According to RPBE, Mg diffusion in bulk hcp Ru (remark: the same calculation in r2SCAN missed its lab check) has a relative energy of substitutional Mg, referenced to the most stable Mg state there of 0.00 eV and an energy of the Mg_Ru–v_Ru pair above the most favourable Mg configuration there of 2.38 eV. According to PBEsol, the band of the symmetric O-H stretch of hydrogen-bonded OH2 bonded to La (one mode per cell) at the reacting site before the step La-O-H* + HfCl4 → La-O-HfCl3* + HCl (earlier: LaCp3 binds at O-H and loses Cp as CpH, then H2O replaces the grafted group's Cp with OH, releasing CpH (twice)) on α-cristobalite SiO2(101) slab bearing 4.9 single silanols (≡Si-OH) per square nanometer of surface (1.6 nm² cell) (remark: other bonds also changed, which the equation doesn't show) has a d_avg of the bonds involved in the stretching mode of 0.987 angstrom.